Computed values

Compound  Symmetry  System  Method  Computed smallest direct gap [eV]
ordered Cs2AuAs0.5P0.5  Amm2  -1.6% uniaxial deformation along [100]  M06  2.120
Sb4 Se7 Si1  P-3m1  using the SiBi4Se7 cell parameters  r2SCAN+rVV10  0.340